With r2SCAN on HSE06 geometries, we obtain for the F–Sc complex (F<sub>i</sub>–Sc<sub>Si</sub>) in 4H-carborundum (4H polytype, charge +1, spin 1/2, on the quasi-cubic site of Si, about Cs symmetry, nucleus: Sc with 1 F at 1.88 Å, 4 C at 2.06 to 2.20 Å and 3 Si at 2.60 Å, part of the defect, 2.17 Å from the atom with the most spin) (remark: transition-metal guests' couplings missed their lab check) a ⁴⁵Sc isotropic hfc constant of 36.8 MHz and a (A<sub>∥</sub> − a<sub>iso</sub>)/2 for the ⁴⁵Sc nucleus of 27.8 MHz.